wurtzite BeTe (space group P63mc) by DFT (r2SCAN) => conduction-band Fröhlich electron–phonon coupling constant 0.238, polaronic binding energy of a conduction electron 15 meV, electron polaron mass 0.37 m_0, hole Fröhlich coupling constant 0.237, E_bind of the hole polaron 15 meV, polaron mass for holes 0.61 m_0
monoclinic ordered Bi2Te2.5S0.5 (space group Cm, No. 8) by r2SCAN+rVV10 and r2SCAN => conduction-band Fröhlich electron–phonon coupling constant 0.414, polaronic binding energy of a conduction electron 6.3 meV, electron polaron mass 0.19 m_0, hole Fröhlich coupling constant 0.415, E_bind of the hole polaron 6.4 meV, polaron mass for holes 0.20 m_0
ZrP2S6 (space group P42/m) by DFT (r2SCAN) => conduction-band Fröhlich electron–phonon coupling constant 1.13, polaronic binding energy of a conduction electron 42 meV, electron polaron mass 1.0 m_0, hole Fröhlich coupling constant 1.34, E_bind of the hole polaron 50 meV, polaron mass for holes 1.3 m_0
monoclinic InSb3S6 (space group P2_1/m, No. 11) by r2SCAN+rVV10 and r2SCAN => conduction-band Fröhlich electron–phonon coupling constant 2.25, polaronic binding energy of a conduction electron 53 meV, electron polaron mass 1.2 m_0, hole Fröhlich coupling constant 2.08, E_bind of the hole polaron 50 meV, polaron mass for holes 1.2 m_0
trigonal Ba3MgTaNbO9 (space group P3m1, No. 156) by DFT (r2SCAN) => conduction-band Fröhlich electron–phonon coupling constant 2.74, polaronic binding energy of a conduction electron 199 meV, electron polaron mass 1.7 m_0, hole Fröhlich coupling constant 3.84, E_bind of the hole polaron 284 meV, polaron mass for holes 5.0 m_0
monoclinic In(NO3)3 (space group Cc, No. 9) by DFT (r2SCAN) => conduction-band Fröhlich electron–phonon coupling constant 15.5, hole Fröhlich coupling constant 16.1, effective longitudinal optical phonon frequency 39 meV
tetragonal K5La4Si4O16F (space group I-4, No. 82) by DFT (r2SCAN) => conduction-band Fröhlich electron–phonon coupling constant 26.4, effective longitudinal optical phonon frequency 53 meV
hexagonal Al5C3N (space group P6_3/mmc, No. 194) by DFT (r2SCAN) => conduction-band Fröhlich electron–phonon coupling constant 0.771, polaronic binding energy of a conduction electron 65 meV, electron polaron mass 0.42 m_0, effective longitudinal optical phonon frequency 83 meV
cubic RuSeS (space group P2_13, No. 198) by DFT (r2SCAN) => conduction-band Fröhlich electron–phonon coupling constant 0.139, polaronic binding energy of a conduction electron 5.7 meV, electron polaron mass 0.36 m_0, hole Fröhlich coupling constant 0.299, E_bind of the hole polaron 12 meV, polaron mass for holes 1.6 m_0
orthorhombic ordered Mg0.25Cd0.5Zn0.25O (space group Imma, No. 74) by DFT (r2SCAN) => conduction-band Fröhlich electron–phonon coupling constant 1.03, polaronic binding energy of a conduction electron 66 meV, electron polaron mass 0.25 m_0, hole Fröhlich coupling constant 2.50, E_bind of the hole polaron 164 meV, effective longitudinal optical phonon frequency 63 meV
La6MoO12 (space group R-3) by DFT (r2SCAN) => conduction-band Fröhlich electron–phonon coupling constant 10.0, effective longitudinal optical phonon frequency 65 meV
half-Heusler LiCdAs by DFT (r2SCAN) => conduction-band Fröhlich electron–phonon coupling constant 0.151, polaronic binding energy of a conduction electron 4.4 meV, electron polaron mass 0.042 m_0, hole Fröhlich coupling constant 0.455, E_bind of the hole polaron 13 meV, polaron mass for holes 0.44 m_0